Simulation summary

interstitial H near the interfaces of the HfO2/SiO2 stack on Si(110), 0.6 Å into the Si from interface 1, the upper (110) face of Si against SiO2, bonded to 1 Si at charge +1, bonded to 1 Si at charge -1 / HSE06 (remark: one site in one model; its depth differs with its charge; this method missed its lab check) / ε(+1/-1) − E_VBM, Si 0.93 eV / depth of the (+1/-1) transition level below the Si conduction band edge 0.20 eV / ε(+1/-1) − E_VBM, a-SiO2 4.47 eV / depth of the (+1/-1) defect level below the conduction band edge of amorphous SiO2 3.01 eV / ε(+1/-1) − E_VBM, a-HfO2 3.78 eV / depth of the (+1/-1) defect level below the conduction band edge of amorphous HfO2 1.77 eV
amorphous In-Ga oxide (In:Ga = 1:5), O atom (bonded to 1 In and 2 Ga; 3.92 Å from the defect) at an O vacancy (charge 0; the missing O was bonded to 3 Ga; nearest metals Ga at 1.9 Å, Ga at 2.2 Å, Ga at 2.4 Å, Ga at 2.6 Å and Ga at 3.9 Å) / HSE06 on r²SCAN geometries (remark: such values missed their lab check; a learned potential made the glass) / ¹⁷O quadrupolar coupling constant C_Q 6.27 MHz
gaseous c-C2H4O, name: ethylene oxide / binary-encounter-Bethe (BEB) theory on G0W0 levels//ωB97X-D3(BJ) (remark: not checked against measurements) / electron-impact total ionization cross section (TICS) at 12 eV 0.0868 Å² / electron-impact total ionization cross section (TICS) at 15 eV 0.596 Å² / electron-impact total ionization cross section (TICS) at 20 eV 1.88 Å² / electron-impact total ionization cross section (TICS) at 30 eV 4.10 Å² / electron-impact total ionization cross section (TICS) at 50 eV 6.14 Å² / electron-impact total ionization cross section (TICS) at 70 eV 6.72 Å²
initially clean m-WO3(001) after O → 2 Br exchange at 5.5 O sites per nm², reaction O(surface) + 2 HBr(g) → 2 Br(surface) + H2O(g), 1.08 nm² cell / HSE06//r²SCAN+rVV10 (remark: not checked against measurements; a rebuilt layer, which a real surface needn't reach) / coverage-averaged reaction energy, 0 → this coverage 0.10 eV / mean ΔE_rxn from 3.7 nm⁻² up to this coverage 0.87 eV
diamond cubic Si, substitutional S atom, charge +1, spin 1/2, about Td symmetry, nucleus: Si with 4 Si at 2.34 to 2.37 Å, 2.34 Å from the atom with the most spin, mean of 12 alike / r²SCAN on HSE06 geometries (remark: the isotropic part lacks core polarization) / ²⁹Si isotropic hf coupling (Axx + Ayy + Azz)/3 6.50 MHz / ²⁹Si dipolar hyperfine coupling T (A∥ = a_iso + 2T) 0.29 MHz
monoclinic HfO2, pair made of a Lu substitutional on Hf and a Ta substitutional on Hf, charge -1, spin 1/2, about C1 symmetry, nucleus: Hf with 7 O at 2.04 to 2.24 Å, 3.41 Å from the atom with the most spin / HSE06 (remark: hardly checked against measurements for such a metal; the isotropic part lacks core polarization) / isotropic hyperfine coupling constant of ¹⁷⁷Hf 20.9 MHz / axial part (A∥ − A_iso)/2 of the ¹⁷⁷Hf hyperfine tensor -0.38 MHz
α-quartz SiO2(0001) with 9.7 geminal silanols per nm², after 6.3 exchanges per nm² of OH for Cl, one impact of a neutral 25 eV Ar atom, incident along the normal, on a line that passes 1.52 Å from Cl 0.7 Å above the top and 1.33 Å from O 2.2 Å below the top, slab at 0 K, depths below the host's highest atom, negative above it / r²SCAN molecular dynamics (remark: one trajectory, not a mean) / depth of the impinging particle after 39.4 fs of simulation time -0.39 Å / depth of the impinging particle after 46.9 fs of simulation time 0.13 Å / depth of the impinging particle after 57.4 fs of simulation time 0.74 Å / depth of the impinging particle after 99.4 fs of simulation time 1.89 Å / depth of the impinging particle after 259.9 fs of simulation time 1.23 Å / depth of the impinging particle after 393.4 fs of simulation time -0.69 Å
Ru(0001)-(2×2) with 0.25 ML of O in hcp sites, surface Ru atom (bonded to O and 9 Ru, and to Br of the adsorbate; 1.1 Å below the adsorbate-free surface's top heavy atom; one of 2 alike) beside intact adsorbed TiBr4, coverage 0.99 per nm² / PBEsol ΔSCF on r²SCAN+rVV10 geometries (remark: its lab check passed, but had no case like this; partly dissociated, with a bond stretched by over 18%; at best metastable, as a reacted form is lower; a bond of the surface opens) / EB(Ru 3d5/2) (EF = 0, calibrated to one experimental line) 280.11 eV / Ru 3d5/2 binding energy shift relative to the substrate peak 0.11 eV
InGaAs2, recoiling As atom, CuAu-ordered zinc blende structure, bonded to 2 Ga and 2 In, 144-atom cell at 0 K, kicked along [0.53 -1 -0.79], 57° from pointing at a bonded neighbour, on a line that passes 1.5 Å from the In atom 4.7 Å ahead / r²SCAN molecular dynamics (remark: not checked against measurements) / threshold displacement energy for any permanent damage 11.4 eV / minimum recoil energy to create a vacancy–interstitial pair of either the recoiling atom or another atom 11.4 eV
γ-InSe (R3m) doped with Si on 6.25% of the In sites (1.1×10²¹ cm⁻³), bulk layered crystal, periodic array of neutral dopants, site beside 3 Se and 1 In (in its layer's upper half, along z), at the undoped r2SCAN+rVV10 lattice, site symmetry 3m, no spin-orbit coupling / r²SCAN on r²SCAN+rVV10 geometries (remark: not checked against measurements; another form is close in energy, and other methods may prefer it; the sampled k-points may miss some valleys) / Fermi level position above the CBM (pristine host, same electron density, compensating jellium) 0.853 eV
amorphous In-Ga-Zn-O (In:Ga:Zn = 2:1:3), In atom (with a share of the trapped electrons; neighbours O at 2.09, 2.12, 2.27 and 2.54 Å; nearest metal Zn at 2.54 Å; 5.04 Å from the defect) at interstitial H (charge -1; as a hydroxyl; nearest metals Zn at 2.3 Å, Zn at 2.4 Å, Zn at 2.5 Å, Zn at 2.6 Å and In at 2.8 Å) / r2SCAN (remark: such values missed their lab check, which had only other elements; a learned potential made the glass; metals trap two of the electrons, and in HSE06 such forms are almost never as stable as charge +1; includes a lasting rearrangement of the glass) / C_Q (e²qQ/h) of ¹¹⁵In -470 MHz / quadrupole asymmetry parameter η 0.25
aqueous oxidation of the Si-Si bond of SiF3-SiH2PH2 (a cluster model of phosphorus-doped silicon) by HO2⁻, 3 further explicit waters, etchant at 1 mol/L, multistep oxidation / B3LYP-D4/C-PCM (remark: this method missed its lab check) / Gibbs free energy rise ΔG (25 °C, between the two barrier-defining points of ωB97M-V) 22.8 kJ mol⁻¹
amorphous In-Ga-Zn-O (In:Ga:Zn = 1:1:4), Zn atom (bonded to 4 O; 3.81 Å from the defect) at an O vacancy (charge 0; the missing O was bonded to 4 Zn; nearest metals Zn at 1.6 Å, Zn at 1.7 Å, Zn at 1.8 Å, Zn at 1.8 Å and Ga at 3.5 Å) / LAK on r²SCAN geometries (remark: such values missed their lab check; a learned potential made the glass) / electric quadrupole interaction constant C_Q(⁶⁷Zn) -30.1 MHz
zinc-blende ZnS [F-43m], P on S's site, charge -1, atom: Zn with 1 P at 2.26 Å and 3 S at 2.37 to 2.38 Å, 2.3 Å from the defect / r²SCAN ΔSCF (remark: such values missed their lab check, which had only other elements) / Zn 2p binding energy shift with respect to the pristine bulk -0.90 eV / initial-state term of ΔEB(Zn 2p) (defective minus perfect crystal) -0.73 eV / final-state relaxation contribution to the Zn 2p BE shift from the perfect-lattice value -0.17 eV
bare (0001) face of beta-Si3N4, surface Si atom (bonded to 3 N, and to C of the adsorbate; 0.2 Å below the adsorbate-free surface's top heavy atom) beside intact adsorbed AlMe2(OiPr), coverage 0.67 per nm² / r²SCAN+rVV10 (remark: the surface is metastable, as it has a lower form; at best metastable, as a reacted form is lower) / length of the shortest silicon–nitrogen bond 1.63 Å / distance from Si to its farthest bonded N neighbor 1.82 Å / d(Si–C_ads) 1.90 Å
amorphous Ga-Zn mixed oxide with a molar Ga-to-Zn ratio of 1:5, O atom (bonded to 1 Ga and 2 Zn; 2.85 Å from the defect) at an O vacancy (charge +2; the missing O was bonded to 4 Zn; nearest metals Zn at 2.1 Å, Zn at 2.4 Å, Zn at 2.6 Å, Zn at 3.0 Å and Ga at 3.2 Å) / r2SCAN (remark: such values missed their lab check; a learned potential made the glass; includes a lasting rearrangement of the glass) / ¹⁷O quadrupolar coupling constant C_Q 5.51 MHz / quadrupole asymmetry parameter η 0.23
Ta2AlC [P63/mmc], Ir substitutional on Ta / PBEsol on r²SCAN geometries (remark: not checked against measurements) / defect formation energy of dissolved Ir, chemical potentials fixed by bulk Ir and bulk Ta 2.04 eV
gaseous RuMe(CO), name: carbonyl(methyl)ruthenium / binary-encounter-Bethe (BEB) theory on Hartree-Fock orbitals with an ωB97M-V threshold (remark: not checked against measurements) / electron-impact total ionization cross section (TICS) at 8 eV 0.0297 Å² / electron-impact total ionization cross section (TICS) at 10 eV 0.291 Å²
zinc-blende BN, pair made of a Si substitutional on B and a B-site vacancy, charge +1, spin 3/2, about Cs symmetry, nucleus: B with 4 N at 1.53 to 1.58 Å, 1.53 Å from the atom with the most spin / PBEsol on HSE06 geometries / isotropic hyperfine parameter a for ¹¹B -4.70 MHz / A_dip(¹¹B) (A∥ = A_iso + 2A_dip) 1.00 MHz / ¹¹B quadrupolar coupling constant CQ 0.30 MHz / Voronoi atomic spin population ρ 0.003 electrons
amorphous In-Ga mixed oxide with a molar In-to-Ga ratio of 1:2, O atom (of a hydroxyl; neighbours Ga at 1.86 Å (which has 5 O), In at 2.28 Å (5 O); H at 0.973 Å; 0.97 Å from the defect) at interstitial H (charge +1; as a hydroxyl; nearest metals Ga at 2.5 Å, In at 2.9 Å, In at 2.9 Å, Ga at 3.0 Å and Ga at 3.2 Å) / LAK ΔSCF on r²SCAN geometries (remark: a learned potential made the glass; the structure isn't a minimum in HSE06; without the cell's charged background, about 0.2 eV higher per unit of positive charge) / O 1s binding energy relative to the average for oxygen in the defect-free film 1.56 eV
CH3CH2OH* → CH3CH2O* + H* on Mo(110), 1.1 C6H5CH3 per nm² precoverage, 1.75 nm² cell / rev-vdW-DF2 (remark: this method missed its lab check on clean surfaces' barriers) / barrier height from the adsorbed reactant to the transition state 0.20 eV / reverse activation barrier from the separately adsorbed products 1.84 eV
zinc-blende GaAs [F-43m], pair made of a Si substitutional on As and a Ga-site vacancy, net spin 0 μB at charge 0 and 1 μB at charge -1 / HISS (remark: it has rearranged away from the named sites; the same atoms are lower as another defect; one charge is never the lowest (negative U); one vibration describes it poorly; from an extrapolated curve; such values missed their lab check) / S (q = 0, from the q = -1 geometry) 42
gaseous ScH(NEtMe)2, name: bis(ethylmethylamido)hydridoscandium / binary-encounter-Bethe (BEB) theory on Hartree-Fock orbitals with an ωB97M-V threshold (remark: not checked against measurements) / electron collisional ionisation rate coefficient in a Maxwellian plasma with kT_e = 2 eV 8.9e-16 m³/s / electron collisional ionisation rate coefficient in a Maxwellian plasma with kT_e = 3 eV 6e-15 m³/s / electron collisional ionisation rate coefficient in a Maxwellian plasma with kT_e = 5 eV 3.5e-14 m³/s / electron collisional ionisation rate coefficient in a Maxwellian plasma with kT_e = 10 eV 1.7e-13 m³/s
gas-phase dissociative electron attachment e⁻ + AsCl2(NEt2) → AsCl2⁻ + NEt2 / CCSD(T)//ωB97X-D3(BJ) (remark: not checked against measurements; a ground state's spin is unsure) / thermodynamic threshold (T = 0 K) 0.84 eV
amorphous In-Zn oxide (In:Zn = 1:2), O atom (bonded to 2 In and 2 Zn; 3.56 Å from the defect) at an O vacancy (charge 0; the missing O was bonded to 1 In and 3 Zn; nearest metals Zn at 1.5 Å, Zn at 1.7 Å, Zn at 1.8 Å, In at 2.8 Å and In at 2.9 Å) / LAK on r²SCAN geometries (remark: such values missed their lab check; a learned potential made the glass) / ¹⁷O quadrupolar coupling constant C_Q 2.88 MHz
w-AlN, Fe interstitial, charge +3, 1 unpaired electron, no free-carrier scattering, 1e20 defects/cm³ / HSE06 (partly with r²SCAN force constants) + T-matrix and Boltzmann transport (remark: the same calculation in r2SCAN missed its lab check on dopants that give free carriers; the defect's scattering is probably a little low; leaves out scattering by the defect's spin or reorientation) / mean phonon-defect scattering rate τ⁻¹ at 2 THz from the force-constant perturbation VK alone 0.24 ns⁻¹ / mean phonon-defect scattering rate τ⁻¹ at 3 THz from the force-constant perturbation VK alone 1.4 ns⁻¹ / mean phonon-defect scattering rate τ⁻¹ at 4 THz from the force-constant perturbation VK alone 5.1 ns⁻¹ / mean phonon-defect scattering rate τ⁻¹ at 6 THz from the force-constant perturbation VK alone 140 ns⁻¹ / mean phonon-defect scattering rate τ⁻¹ at 8 THz from the force-constant perturbation VK alone 130 ns⁻¹ / mean phonon-defect scattering rate τ⁻¹ at 12 THz from the force-constant perturbation VK alone 210 ns⁻¹
gas-phase insertion reaction of SiCl2 with CuI giving Cu(SiCl2I) / transition-state theory with Eckart tunneling on ωB97M-V//ωB97X-D3(BJ) (remark: this method missed its lab check on rates; in ωB97M-V at 300 °C it's limited by collisions, so only an upper bound; overstated, as the saddle lies below the reactants; may be far slower at low pressure) / decadic logarithm of the fraction of reactive collisions in the infinite-pressure limit at 100 °C 0.0 / decadic logarithm of the fraction of reactive collisions in the infinite-pressure limit at 200 °C 0.0 / decadic logarithm of the fraction of reactive collisions in the infinite-pressure limit at 300 °C 0.0 / decadic logarithm of the fraction of reactive collisions in the infinite-pressure limit at 400 °C 0.0
amorphous form of Ga2O3, O atom (neighbours Ga at 1.82 Å (which has 5 O), Ga at 1.92 Å (5 O), Ga at 1.98 Å (5 O); 2.2 Å from the defect) at an O vacancy (charge 0; the missing O was bonded to 3 Ga; nearest metals Ga at 1.4 Å, Ga at 1.5 Å, Ga at 2.8 Å, Ga at 3.2 Å and Ga at 3.3 Å), 1 eV broadening, energy scale calibrated to ZnO's measured peak / LAK with a full core hole on r²SCAN geometries (remark: such values missed their lab check; a learned potential made the glass) / photon energy at which the O K-edge absorption cross section first reaches 0.25 Mb 533.01 eV / centroid energy of the O K-edge absorption spectrum between 528 and 548 eV 538.98 eV / O K-edge NEXAFS peak position (1st of 3) 534.9 eV / E_peak (O K-edge XAS, 2nd of 3 peaks) 538.6 eV / O K-edge photoabsorption peak location (no. 3 of 3) 540.9 eV
HfZrO4 [Pc], pair made of a C substitutional on O and a La substitutional on Zr, polar orthorhombic phase, Hf and Zr in alternate (001) planes, charge 0, at a 3-fold site of O, C1 symmetry, local vibrational mode: the only one, mainly a stretch of O-C / HSE06 at r²SCAN's lattice (remark: its lab check passed, but had no case like this) / harmonic vibrational frequency 985 cm^-1
distorted form of the adsorbate-free c-TaN(100) surface, surface Ta atom (bonded to 5 N, and to O of the adsorbate; 0.6 Å below the adsorbate-free surface's top heavy atom) beside intact adsorbed AlMe2(OiPr), coverage 0.65 per nm² / PBEsol ΔSCF on r²SCAN+rVV10 geometries (remark: its lab check passed, but had no case like this; the thin slab distorts; the surface is metastable, as it has a lower form; the slab is probably too thin, so it may be 0.4 eV off) / Ta 4f7/2 binding energy shift relative to the substrate peak -0.07 eV
adsorbate-free Ir(111), C atom (bonded to H, 2 C and Ru; C-C 1.42 to 1.44 Å, C-Ru 2.24 Å; one of 5 alike) of intact adsorbed RuCp2, coverage 0.98 per nm² / r²SCAN ΔSCF on r²SCAN+rVV10 geometries (remark: not checked against measurements; partly dissociated, with a bond stretched by over 18%; at best metastable, as a reacted form is lower; a charge-transfer final state, so the main line may lie higher) / vacuum-referenced C 1s binding-energy shift (work function of the adsorbate-free surface added) vs. C bonded to H, 2 C and Ru in gas-phase bis(cyclopentadienyl)ruthenium 0.04 eV / final-state (screening) part of the C 1s shift (relative to C bonded to H, 2 C and Ru in gaseous RuCp2, after adding the adsorbate-free surface's work function) -2.15 eV
A-La2O3, pair made of a N substitutional on O and a Zr substitutional on La, charge +3, spin 1/2, on the O site with 4 La at a mean 2.39 Å, about C1 symmetry, nucleus: Zr with 5 O at 2.08 to 2.17 Å and 1 N at 2.25 Å, part of the defect, 2.25 Å from the atom with the most spin / HSE06 (remark: the isotropic part lacks core polarization) / axial hyperfine parameter b of ⁹¹Zr (defined by A∥ = a + 2b) -1.72 MHz